Task: estimate the r²SCAN with HSE06 band edges result for crystalline Zr on amorphous Al2O3 with 4.5 O/nm² between them (remark: a learned potential made the glass; doubtful).
Answer: hole barrier 4.68 eV